Computed values

r2SCAN with HSE06 band edges predicts that a Nd interstitial (Nd_i) in α-NdB3O6 (in the growth that favours it most) has a formation energy with Fermi level at valence band top (charge +3) of -4.59 eV, a formation energy with Fermi level at valence band top (charge +2) of -0.44 eV, a formation energy with Fermi level at valence band top (charge 0) of 8.44 eV, a formation energy with Fermi level at valence band top (charge -1) of 14.60 eV and a formation energy with Fermi level at valence band top (charge -2) of 20.86 eV.
DFT-HSE06 predicts that N on B's site next to interstitial H in h-BN (space group P63/mmc) (remark: at or just beyond a band edge in HSE06) has a transition level above valence band (+2/+1) of -0.18 eV and a transition level below conduction band (+2/+1) of 5.73 eV.